Computed values

r²SCAN with spin-orbit coupling gives Ra$_3$PbO (P6$_3$/mmc, No. 194) (temperature: 300, doping: 18) a m$_c$* (electrons, n = 10¹⁸ cm⁻³, T = 300 K) of 0.41 m0, a (S²σ)_max for electron doping (CRTA, τ = 10 fs, T = 300 K) of 8.2 μW/(cm K²), a maximum n-type power factor along the best axis at 300 K (τ = 10 fs) of 10.4 μW/(cm K²), a hole conductivity effective mass at p = 10¹⁸ cm⁻³ and 300 K of 0.2 m0, a p-type PF_max (300 K, τ = 10 fs) of 3.3 μW/(cm K²) and a doping-optimized p-type power factor along the most favorable axis at 300 K for a 10 fs scattering time of 4.3 μW/(cm K²).